{"formula": "LaPd6Au6", "sg": "Immm", "xc": "r²SCAN", "volume-normalized absorption cross section of a small nanosphere in water (400–700 nm) [μm²/μm³]": 19, "volume-normalized absorption cross section of a small nanosphere in water (700–1350 nm) [μm²/μm³]": 5.9}
{"formula": "palladium titanium sulfide PdTi2S4", "sg": "Fd-3m", "xc": "r²SCAN", "V/N [Å^3/atom]": 18}
{"formula": "tr6-calcium disilicide", "xc": "r²SCAN", "volume-normalized absorption cross section of a small nanosphere in water (400–700 nm) [μm²/μm³]": 8.5, "volume-normalized absorption cross section of a small nanosphere in water (700–1350 nm) [μm²/μm³]": 2.0}
{"formula": "ErPdIn intermetallic", "sg": "P-62m", "xc": "r²SCAN", "mean Er Bader volume [Å³]": 16.4, "mean Pd Bader volume [Å³]": 24.2, "mean In Bader volume [Å³]": 22.9}
{"formula": "NiGeSe", "sg": "P21/c", "xc": "r²SCAN", "remark": "metallic, and in good metals electrons carry most of the heat", "B/G ratio": 1.76, "longitudinal wave velocity [km/s]": 5.24, "vt [km/s]": 2.98, "vm [km/s]": 3.31, "T_Debye [K]": 386, "lower limit of lattice thermal conductivity [W/mK]": 0.95}
{"formula": "NiPt4Cu intermetallic", "sg": "P4/mmm", "xc": "r²SCAN", "ε″ (interband, 0.5 eV)": 123, "ε″ (interband, 0.75 eV)": 74, "ε″ (interband, 1 eV)": 50, "ε″ (interband, 1.25 eV)": 36, "ε″ (interband, 1.5 eV)": 29, "ε″ (interband, 2 eV)": 20}
{"formula": "PdSrP2O7", "sg": "Imma", "xc": "r²SCAN", "C44 [GPa]": 46.0, "C55 [GPa]": 26.3, "C66 [GPa]": 19.2}
{"formula": "francium potassium cobalt oxide FrK2CoO2", "sg": "I4/mmm", "xc": "HSE06", "calculated minimum direct band gap [eV]": 2.49, "calculated band gap including spin-orbit coupling [eV]": 2.47}
{"formula": "Nb4RuPt3 intermetallic", "sg": "Pmmm", "xc": "r²SCAN", "mean Nb Bader volume [Å³]": 13.3, "mean Ru Bader volume [Å³]": 17.0, "mean Pt Bader volume [Å³]": 19.4}
{"formula": "BaPb intermetallic", "sg": "Cmcm", "xc": "r²SCAN", "intensity reflection coefficient at 450 nm [%]": 52, "intensity reflection coefficient at 550 nm [%]": 47, "intensity reflection coefficient at 633 nm [%]": 44, "intensity reflection coefficient at 650 nm [%]": 44}
{"formula": "Ni2TiGa intermetallic", "sg": "P6_3/mmc", "xc": "r²SCAN", "Ga 4p orbital occupancy per atom": 2.7, "gallium 4p band centre (filled states only, Fermi level at zero) [eV]": -3.30}
{"formula": "Hf3CoBi intermetallic", "sg": "P2_1/m", "xc": "r²SCAN", "Hf 5d partial density of states at the Fermi level per eV per Hf atom": 0.79, "Co 3d partial density of states at the Fermi level per eV per Co atom": 0.48, "Bi 6s partial density of states at the Fermi level per eV per Bi atom": 0.015, "Bi 6p partial density of states at the Fermi level per eV per Bi atom": 0.14}